Calculated properties

| compound | space group | case | functional | remark | result | measured |
|---|---|---|---|---|---|---|
| stannite CZGeSe | - | biaxially strained by +2% in the (001) plane, cell otherwise fixed | DFT (LDA) | - | energy relative to the unstrained cell 7.823 meV/atom; mean in-plane stress, positive in tension 2.997 GPa | - |
| Pb5SSe2Te2 | R3m | - | DFT-r2SCAN | without LO-TO splitting | top optical phonon 196 cm-1 | - |
| monoclinic In$_{2}$Ga$_{2}$STe$_{2}$Se | No. 6 | - | rVV10 | - | shear modulus (Hill average) 12.90 GPa; Young's modulus (Hill average) 33.17 GPa; highest zone-centre vibration of the computed cell 259.7 cm⁻¹; energy of mixing from In2Ga2SSe3 and In2Ga2STe3 in the Pm structure -3.198 meV/atom; Poisson's ratio (Hill average) 0.285 | - |
| orthorhombic TaIr$_{2}$Au | No. 71 | - | DFT-PBEsol | - | calculated band gap 0.00 eV | - |
| AgZn2AlS4 | I-42m | - | TM | doubtful: it includes the strain energy of another functional's geometry | energy of formation -0.74 eV/atom | - |
| rhombohedral CsRbK$_{2}$ZnSb$_{2}$ | No. 160 | in the unit cell of CsRbK$_{2}$ZnAs$_{2}$ | DFT-HSE06 | - | mean distance to the nearest neighbour 3.071 Å; mean distance from the Sb site to its first shell of neighbours 2.424 Å | - |
| monoclinic Pb$_{2}$Sn$_{2}$HgSe$_{5}$ | No. 8 | in the unit cell of Pb$_{2}$Sn$_{2}$HgS$_{5}$ | r2SCANh | - | calculated smallest direct gap 0.732 eV | - |
| tetragonal Mg$_{2}$TiAl | No. 123 | - | DFT-r2SCAN | - | phonon-limited resistivity at 300 K 14.7 μΩ cm | - |
| CsYS2 | R-3m | - | OFR2 | - | volume 28.1 Å³/atom | - |
| monoclinic SbSBr (antimony sulfide bromide) | No. 12 | 8 GPa | rVV10 | - | calculated band gap 0.93 eV | SbSBr (Pnma) at ambient pressure: band gap 2.2 eV (single crystal, photoconductivity spectrum) |
| trigonal YTlGeI$_{6}$ | No. 149 | - | BLYP | - | calculated band gap 2.81 eV | - |
| orthorhombic Sn$_{5}$Ge$_{2}$Si$_{3}$ | No. 44 | (100)-plane biaxial strain: -2.4% | OFR2 | - | density of states within about 0.2 eV of the Fermi level 0.107 states/eV per atom | - |